DFT results

DD-PBE0 on HSE06 geometries run on zinc-blende SiGe (F-43m), C on Si's site next to a vacancy of Si, an ordered alloy, charge +1, spin 1/2, about Cs symmetry, nucleus: Ge with 1 C at 2.08 Å and 3 Si at 2.44 Å, 3.41 Å from the atom with the most spin (remark: sensitive to the k-mesh; the isotropic part lacks core polarization) finished: isotropic ⁷³Ge hyperfine coupling a = -7.36 MHz, axial ⁷³Ge hyperfine coupling b (A∥ = a + 2b) = -1.28 MHz
r2SCAN on HSE06 geometries run on germanium (Ge), divacancy (V2) (V(Ge)–V(Ge)), at the measured lattice, charge -3, spin 1/2, about C1 symmetry, nucleus: Ge with 4 Ge at 2.45 to 2.52 Å, 2.52 Å from the atom with the most spin (remark: probably depends on the cell's size; sensitive to the k-mesh; rough, as it's sensitive to the k-mesh; the isotropic part lacks core polarization) finished: isotropic ⁷³Ge hyperfine coupling a = -17.9 MHz, axial ⁷³Ge hyperfine coupling b (A∥ = a + 2b) = -2.05 MHz
r2SCAN on HSE06 geometries run on rutile GeO2 (P42/mnm), vacancy of Ge next to a vacancy of O, charge -1, spin 1/2, about Cs symmetry, nucleus: Ge with 6 O at 1.75 to 1.99 Å, 4.3 Å from the atom with the most spin (remark: the isotropic part lacks core polarization) finished: isotropic ⁷³Ge hyperfine coupling a = 1.79 MHz, axial ⁷³Ge hyperfine coupling b (A∥ = a + 2b) = 0.01 MHz